Compound	Space group	Case	Theory	Remark	Result
intermetallic TaRuAl	I4mm	constrained to the MoRuAl lattice	r2SCAN meta-GGA	-	mean distance to the nearest neighbour 2.570 Å; mean distance from the Ta site to its 14 nearest neighbours 2.840 Å
1T-SiTe2	P-3m1	-1.2% biaxial strain in the (0001) plane	M06-SX	doubtful	density of states within about 0.2 eV of the Fermi level 0.264 states/eV per atom; mean Fermi velocity 7.501 10⁵ m/s
intermetallic Ca4Ag	I4/m	-	PET-OMAD-S (machine-learned potential)	-	shear modulus (Hill average) 12.36 GPa; Young's modulus (Hill average) 31.42 GPa; elastic constant C11 34.02 GPa; elastic constant C12 14.91 GPa; elastic constant C13 16.01 GPa; elastic constant C33 46.10 GPa
SbO2At	Cmcm	-2% biaxial strain parallel to (001)	r2SCAN+D3(BJ)	-	calculated band gap 0.00 eV
half-Heusler ZrCoAs	-	+2.4% biaxial strain parallel to (001)	DFT-LDA	-	calculated band gap 1.18 eV
cesium rubidium lithium telluride CsRbLi2Te2	P4mm	constrained to the CsKLi2Te2 lattice	HSE06 hybrid DFT	-	calculated band gap 3.00 eV
Bi2SeO6	Ccce	-	DFT-LDA	doubtful	hole mass (harmonic mean over directions) 1.580 m_e
ZrTiSnSe6	P3m1	-	HSE06+D3	-	calculated smallest direct gap 0.930 eV
titanium iridium bismuth antimonide Ti2Ir2BiSb	P-4m2	-	DFT-LDA	doubtful	mean electron mass 0.66 electron masses
Rb2TiF4Cl2	C2/m	-	GGA-PBEsol	-	shear modulus (Hill average) 7.50 GPa; Young's modulus (Hill average) 19.57 GPa; Poisson's ratio (Hill average) 0.304; longitudinal speed of sound in a polycrystal 2.888 km/s; transverse speed of sound in a polycrystal 1.531 km/s
MgZn4SSe4	R3m	-	HSE06 hybrid DFT	-	calculated band gap 2.59 eV
CuInSiGeO6	R3	-	RPA@r2SCAN	-	energy of formation -1.76 eV per atom